Boltzmann equation in r2SCAN+rVV10 run on K2NaAgAl4S8 in P212121, temperature: 300 finished: lattice thermal conductivity (κ_xx + κ_yy + κ_zz)/3 at 300 K (r2SCAN, BTE) = 0.70 W m⁻¹ K⁻¹, r2SCAN BTE phonon thermal conductivity κ_ph in the direction of poorest heat conduction at 300 K = 0.54 W m⁻¹ K⁻¹, lattice thermal conductivity anisotropy ratio κ_max/κ_min at 300 K (BTE, r2SCAN) = 1.51, mean relative phonon linewidth at 300 K (dispersion-corrected r2SCAN) = 5.8 %, relative coherence contribution to the lattice thermal conductivity at 300 K (dispersion-corrected r2SCAN) = 61 %
r2SCAN run on (010)-oriented Fe3Al2Si3 surface in P-1, no spin finished: electron work function = 4.8 eV
r2SCAN run on Ti3TaN4 in Pm-3m finished: heat of formation = -1.7 eV/atom
r2SCAN run on Zr4N5 in I4/m finished: mean atomic volume = 13 Å3/atom
Boltzmann equation in r2SCAN+rVV10 run on CdTe2 in Pbca, temperature: 300 finished: lattice thermal conductivity (κ_xx + κ_yy + κ_zz)/3 at 300 K (r2SCAN, BTE) = 0.50 W m⁻¹ K⁻¹, r2SCAN BTE phonon thermal conductivity κ_ph in the direction of poorest heat conduction at 300 K = 0.47 W m⁻¹ K⁻¹, lattice thermal conductivity anisotropy ratio κ_max/κ_min at 300 K (BTE, r2SCAN) = 1.12, r2SCAN Boltzmann-equation mean phonon linewidth relative to frequency at 300 K = 7.64 %, fractional contribution of intermode tunnelling to κ_ph at T = 300 K from the phonon Boltzmann equation in r2SCAN = 37.24 %
r2SCAN run on (110)-oriented MnCr2O6 surface in P42/mnm finished: surface energy = 1.1 J m-2
r2SCAN+rVV10 run on RbLi2I2Br in Pmn21 finished: bulk modulus K = 14 GPa
DD-r2SCANH with spin-orbit coupling run on epsilon-GaSe finished: bandgap difference (lowest direct − fundamental, DD-r2SCANH) = 0.00 eV
r2SCAN run on RuBe3 in Pmma finished: bulk modulus K = 187 GPa
PBEsol run on TiV3B4 in Pmm2 finished: mass per unit volume = 5.50 g/cc, energy relative to competing phases = 7 meV/atom, DOS at the Fermi level = 0.30 per eV per atom
r2SCAN run on ordered Sr0.5Ca1.5Cd in P6/mmm finished: photon-energy span of the optically clear window above the lowest-lying plasmon mode = 0.00 eV, energy width of the hyperbolic regime = 0.00 eV, C* = 9, L* value = 87, CIELAB a* = -2, b* color value (+ yellow, − blue) = 9
r2SCAN run on HfZrSi in Fmmm finished: mass per unit volume = 8.70 g/cc, energy relative to competing phases = 3 meV/atom, cohesive energy = 6.38 eV/atom, DOS at the Fermi level = 0.43 per eV per atom
r2SCAN run on GeTa2O6 in C2/c finished: heat of formation = -2.7 eV/atom
PBEsol run on (11-20)-oriented C40 NbSi2 surface finished: electron work function = 4.3 eV [experiment: NbSi2 (P6222): work function = 4.19 eV (298 K)]
r2SCAN run on (130)-oriented RbAg2Au3 surface in Cmmm finished: electron work function = 3.6 eV
r2SCAN run on B2 ScCu in Pm-3m finished: shear modulus μ = 45 GPa, elastic modulus (E) = 116 GPa
r2SCAN run on Na3Li(CN2)2 in R-3 finished: mean atomic volume = 14 Å3/atom
r2SCAN run on Si7S4 in I-42m, temperature: 300 finished: r2SCAN BTE lattice thermal conductivity along c at 300 K = 7.02 W m⁻¹ K⁻¹
Boltzmann equation in r2SCAN, with Ca's mass set to 72.6 run on CaPb2SnTe4 in R-3m, temperature: 300, mass of: Ca, mass: 72.6 finished: Tr(κ_ph)/3 at T = 300 K from the phonon Boltzmann equation at the r2SCAN level, with one atomic species assigned a different mass = 0.71 W m⁻¹ K⁻¹, lattice thermal conductivity along the most conductive direction at 300 K (BTE, r2SCAN, atomic mass of one element changed) = 0.75 W m⁻¹ K⁻¹, minimum over directions of the lattice thermal conductivity κ_l at 300 K from r2SCAN Boltzmann transport with mass substitution on one element = 0.65 W m⁻¹ K⁻¹, lattice thermal conductivity anisotropy κ_max/κ_min at 300 K with one element's mass changed (BTE, r2SCAN) = 1.16, orientationally averaged lattice thermal conductivity κ_l at 300 K with monoisotopic elements and mass substitution on one species (Peierls–Boltzmann equation, r2SCAN) = 0.71 W m⁻¹ K⁻¹, mean relative phonon linewidth at 300 K (BTE, r2SCAN, one element's mass changed) = 7.75 %
r2SCAN run on PdGe2O6 in P42/mnm finished: heat of formation = -1.4 eV/atom
r2SCAN with independent particles and HSE06's gap run on CsAu in Fm-3m finished: polarization anisotropy of the absorption onset = 0.00 eV, ion-clamped dielectric constant within the independent-particle approximation (IPA) = 4.36, maximum theoretical power conversion efficiency (PCE) of a solar absorber layer 500 nm thick = 12.4 %, abs. coeff. (589 nm) = 0.00 per μm
Boltzmann equation in r2SCAN run on ZnAl2GeN4 in I-42m, temperature: 300 finished: r2SCAN direction-averaged lattice thermal conductivity κ_L at 300 K = 80.6 W m⁻¹ K⁻¹, r2SCAN BTE phonon thermal conductivity κ_ph in the direction of poorest heat conduction at 300 K = 75.83 W m⁻¹ K⁻¹, lattice thermal conductivity anisotropy ratio κ_max/κ_min at 300 K (BTE, r2SCAN) = 1.09, r2SCAN Boltzmann-equation mean phonon linewidth relative to frequency at 300 K = 0.43 %, fractional contribution of intermode tunnelling to κ_ph at T = 300 K from the phonon Boltzmann equation in r2SCAN = 0.22 %
HSE06 run on Cu3AgP8 in Pc finished: calculated min. direct gap = 1.56 eV
r2SCAN run on HgZnGa4O8 in F-43m finished: mean atomic volume = 11 Å3/atom